Calculated properties

Compound  Space group  Functional  Result
Na2Si4O9  C2/m  a learned potential, on a structure that the potential relaxed and DFT didn't  volume after relaxation with a machine-learning interatomic potential instead of DFT 13.38 Å³/atom; MLIP formation energy (MLIP-relaxed structure, no DFT relaxation) -2.945 eV per atom; energy relative to competing phases from a machine-learning potential, on a geometry optimized with the potential but not with DFT 50 meV per atom
Hg2InNaS4  I-42m, tetragonal  r2SCAN  magnetization M 0.00 μB per atom